Simulation summary

When MgIrAs2Se6 (P21/m) is calculated with r2SCAN+rVV10, the density is 6.33 g/cm³, the energy above competing phases is 74 meV/atom, the cohesive energy is 3.62 eV/atom and the states at Fermi level is 0.09 per eV per atom.
We ran r2SCAN on Ti7B3 (P21/m) and found that its density is 4.57 g/cm³, its energy above competing phases is 13 meV/atom, its cohesive energy is 5.66 eV/atom and its states at Fermi level is 0.52 per eV per atom.
We ran r2SCAN+rVV10 on AgInZrTe4 (C2) and found that its density is 6.05 g/cm³, its energy above competing phases is 144 meV/atom, its cohesive energy is 3.61 eV/atom and its states at Fermi level is 0.05 per eV per atom.
When ordered CuTe0.2S0.8 (R-3m) is calculated with r2SCAN+rVV10, the density is 5.29 g/cm³, the energy above competing phases is 24 meV/atom, the cohesive energy is 3.77 eV/atom and the states at Fermi level is 0.64 per eV per atom.
We ran r2SCAN on Mn2Co4B3 (Pmma) and found that its density is 7.62 g/cm³, its energy above competing phases is 50 meV/atom, its cohesive energy is 5.15 eV/atom and its states at Fermi level is 0.54 per eV per atom.
We ran r2SCAN+rVV10 on Zr2WO7 (C2) and found that its density is 6.42 g/cm³, its energy above competing phases is 68 meV/atom and its cohesive energy is 7.18 eV/atom.
We ran r2SCAN on GeO2 (I41/amd) and found that its density is 5.60 g/cm³, its energy above competing phases is 83 meV/atom and its cohesive energy is 4.92 eV/atom. As measured, GeO2 (phase not stated) has a density of 4.228 g/cm³ (given as specific gravity) and a cohesive energy of 340.9 kcal/mol (atomization energy per formula unit).
We ran r2SCAN on ScIn2N3 (Cm) and found that its density is 6.12 g/cm³, its energy above competing phases is 104 meV/atom and its cohesive energy is 4.55 eV/atom.
When MnFe2IrO6 (R32) is calculated with r2SCAN+U, the density is 7.17 g/cm³, the energy above competing phases is 109 meV/atom and the states at Fermi level is 0.28 per eV per atom.
We ran r2SCAN on Cs2Ca9S9BrCl (P4/mmm) and found that its density is 2.86 g/cm³, its energy above competing phases is 71 meV/atom and its cohesive energy is 4.57 eV/atom.
We ran r2SCAN+rVV10 on Be3Sb2P4 (P21212) and found that its density is 3.75 g/cm³, its energy above competing phases is 104 meV/atom, its cohesive energy is 3.68 eV/atom and its states at Fermi level is 0.05 per eV per atom.
When Hf2Mn3Al (R-3m) is calculated with r2SCAN, the density is 9.32 g/cm³, the energy above competing phases is 14 meV/atom, the cohesive energy is 4.61 eV/atom and the states at Fermi level is 0.78 per eV per atom.
We ran r2SCAN on La3Nb2Ge2 (I4/mmm) and found that its density is 6.76 g/cm³, its energy above competing phases is 107 meV/atom, its cohesive energy is 5.17 eV/atom and its states at Fermi level is 0.54 per eV per atom.
When Mg3W5Ag2 (P4/nmm) is calculated with r2SCAN, the density is 11.65 g/cm³ and the energy above competing phases is 33 meV/atom.
We ran r2SCAN on Ba2Cu2Se3 (C2) and found that its density is 4.93 g/cm³, its energy above competing phases is 47 meV/atom and its cohesive energy is 4.16 eV/atom.
We ran r2SCAN on Mo15S19 (P63/m) and found that its density is 4.81 g/cm³, its energy above competing phases is 73 meV/atom, its cohesive energy is 4.88 eV/atom and its states at Fermi level is 0.52 per eV per atom.
We ran r2SCAN on Ba2Ni3Ir5 (Pmc21) and found that its density is 11.33 g/cm³, its energy above competing phases is 82 meV/atom, its cohesive energy is 5.51 eV/atom and its states at Fermi level is 0.62 per eV per atom.
We ran r2SCAN+U on LaTi7O12 (Cc) and found that its density is 4.71 g/cm³.
When CuIn3Te5 (Cc) is calculated with r2SCAN+rVV10, the density is 5.80 g/cm³, the energy above competing phases is 17 meV/atom and the cohesive energy is 3.10 eV/atom. In experiments on CuIn3Te5 (sphalerite, F-43m), the density is 5.94 g/cm³ (directly measured, not X-ray).
We ran r2SCAN+rVV10 on InSbO3 (P-43m) and found that its density is 6.54 g/cm³, its energy above competing phases is 78 meV/atom and its cohesive energy is 4.40 eV/atom.
When LaMn2SnBi5 (P21/m) is calculated with r2SCAN+rVV10, the density is 9.01 g/cm³, the energy above competing phases is 35 meV/atom, the cohesive energy is 3.33 eV/atom and the states at Fermi level is 0.34 per eV per atom.
We ran r2SCAN on CuIn3Si2 (Pca21) and found that its density is 5.88 g/cm³, its energy above competing phases is 68 meV/atom, its cohesive energy is 3.38 eV/atom and its states at Fermi level is 0.27 per eV per atom.
We ran r2SCAN on TiNb4S8 (P63/mmc) and found that its density is 4.71 g/cm³, its energy above competing phases is -20 meV/atom, its cohesive energy is 5.58 eV/atom and its states at Fermi level is 0.22 per eV per atom.
We ran r2SCAN on SrZr(BO3)2 (P-31c) and found that its density is 4.00 g/cm³, its energy above competing phases is -4 meV/atom and its cohesive energy is 6.83 eV/atom.
We ran r2SCAN on GaCl3 (R-3c) and found that its density is 3.44 g/cm³, its energy above competing phases is 156 meV/atom and its cohesive energy is 2.84 eV/atom. Experimentally, GaCl3 (phase not stated) has a cohesive energy of 2.97 eV per atom (heats of formation). Experimentally, GaCl3 (triclinic, P-1) has a density of 2.47 g/cm³.
We ran r2SCAN on Y3SiH4 (P4/mmm) and found that its density is 4.38 g/cm³, its energy above competing phases is 54 meV/atom, its cohesive energy is 4.07 eV/atom and its states at Fermi level is 0.32 per eV per atom.
We ran r2SCAN on Fe21Pd7N6 (R-3) and found that its density is 8.46 g/cm³, its energy above competing phases is 14 meV/atom, its cohesive energy is 4.70 eV/atom and its states at Fermi level is 0.62 per eV per atom.
When HfNi2N (I4/mmm) is calculated with r2SCAN, the density is 10.86 g/cm³, the energy above competing phases is 253 meV/atom, the cohesive energy is 5.84 eV/atom and the states at Fermi level is 0.75 per eV per atom.
We ran r2SCAN+rVV10 on IrO(O2)F (Immm) and found that its density is 7.00 g/cm³, its energy above competing phases is 209 meV/atom, its cohesive energy is 4.09 eV/atom and its states at Fermi level is 0.18 per eV per atom.
When LaZnO2 (P4mm) is calculated with r2SCAN, the density is 6.72 g/cm³, the energy above competing phases is 66 meV/atom, the cohesive energy is 5.42 eV/atom and the states at Fermi level is 0.04 per eV per atom.
When YMn3B2 (P6/mmm) is calculated with r2SCAN, the density is 6.20 g/cm³, the energy above competing phases is 59 meV/atom, the cohesive energy is 4.68 eV/atom and the states at Fermi level is 0.58 per eV per atom.
We ran r2SCAN on Ba2Mn2Ni4BeSiAs4 (I4/mmm) and found that its density is 6.31 g/cm³, its energy above competing phases is 20 meV/atom, its cohesive energy is 4.26 eV/atom and its states at Fermi level is 0.37 per eV per atom.